Computed values

HSE06 gives Cu on Si's site in α-quartz SiO2 [P3221] (net spin 3 μB at charge 0 and 2 μB at charge -1) (remark: such energies were too low in their lab check) a vertical emission energy for radiative electron capture at charge state 0 of 4.89 eV, a vertical optical transition energy for electron ionization at q = -1 of 6.75 eV, a vertical emission energy for radiative hole capture at charge state -1 of 1.07 eV and a Franck-Condon photoionization energy for hole release from charge 0 of 2.94 eV.
HISS gives P_O in MgO (spin state with total moment 1 μB for defect charge +2 and 2 μB for defect charge +1) (remark: one charge is never the lowest (negative U); a lower electronic state was found; such values missed their lab check) a vertical emission energy for radiative electron capture at charge state +2 of 1.86 eV, a vertical optical transition energy for electron ionization at q = +1 of 7.53 eV, a vertical emission energy for radiative hole capture at charge state +1 of 0.28 eV and a Franck-Condon photoionization energy for hole release from charge +2 of 5.95 eV.
DD-r²SCAN predicts that Ni on Hf's site in monoclinic HfO2 [P21/c] (net spin 1 μB at charge -1 and 2 μB at charge -2) (remark: the spin is unsure; such values missed their lab check) has a vertical emission energy for radiative electron capture at charge state -1 of 3.70 eV and a vertical optical transition energy for electron ionization at q = -2 of 5.94 eV.
HISS predicts that N_Si in beta-N₄Si₃ (total spin moment of 1 μB in the 0 charge state and 0 μB in the -1 charge state, with a metastable structure in the -1 charge state) (remark: such values missed their lab check) has a vertical emission energy for radiative electron capture at charge state 0 of 3.16 eV, a vertical optical transition energy for electron ionization at q = -1 of 4.64 eV, a vertical emission energy for radiative hole capture at charge state -1 of 1.99 eV and a Franck-Condon photoionization energy for hole release from charge 0 of 3.46 eV.
HSE06 gives Pd_Si in 4H-CSi (Si(h) site, total magnetization 3 μ_B (q = -1) and 2 μ_B (q = -2)) (remark: such energies were too low in their lab check) a vertical emission energy for radiative electron capture at charge state -1 of 0.33 eV, a vertical optical transition energy for electron ionization at q = -2 of 0.86 eV, a vertical emission energy for radiative hole capture at charge state -2 of 2.28 eV and a Franck-Condon photoionization energy for hole release from charge -1 of 2.81 eV.
HISS gives the Ge_Si–v_Si pair in Si (total spin moment of 0 μB in the 0 charge state and 1 μB in the -1 charge state, with a metastable structure in the -1 charge state) (remark: the spin is unsure; a lower electronic state was found; such values missed their lab check) a vertical emission energy for radiative electron capture at charge state 0 of 0.27 eV, a vertical optical transition energy for electron ionization at q = -1 of 0.80 eV, a vertical emission energy for radiative hole capture at charge state -1 of 0.62 eV and a Franck-Condon photoionization energy for hole release from charge 0 of 1.15 eV.
HISS predicts that Fe_Ga in monoclinic Ga₂O₃ (6-fold O-coordinated Ga site, mean distance 2.00 Å, total magnetic moment 4 μB for q = +1 and 5 μB for q = 0) (remark: the spin is unsure; such values missed their lab check) has a vertical emission energy for radiative electron capture at charge state +1 of 3.29 eV.
DD-r²SCAN gives N_Ga in GaN (spin state with total moment 1 μB for defect charge +1 and 0 μB for defect charge 0) (remark: such values missed their lab check) a vertical emission energy for radiative electron capture at charge state +1 of 0.94 eV, a vertical optical transition energy for electron ionization at q = 0 of 2.30 eV, a vertical emission energy for radiative hole capture at charge state 0 of 1.39 eV and a Franck-Condon photoionization energy for hole release from charge +1 of 2.75 eV.